Computed values

Si dangling bond (backed by two N and one O) near the interface of SiO2 on Si3N4, at a depth of 0.7 Å in amorphous Si₃N₄ from interface 2 | hybrid DFT (HSE06) (remark: one site in one model; shallow levels aren't counted; its depth differs with its charge) | stable charge with the Fermi level at the VBM of amorphous Si3N4: 1 e | stable charge with the Fermi level at the CBM of amorphous Si3N4: -1 e
an N vacancy near the interface of amorphous Al2O3 on amorphous Si3N4, 0.2 Å into the amorphous Si3N4 from interface 2, at a site bonded to 2 Al + 2 Si | TASK (remark: one site in one model; shallow levels aren't counted; the defect moves or rebonds away from this site; includes a wider rearrangement of the stack) | stable charge with the Fermi level at the VBM of amorphous Si3N4: 3 e | stable charge with the Fermi level at the CBM of amorphous Si3N4: -1 e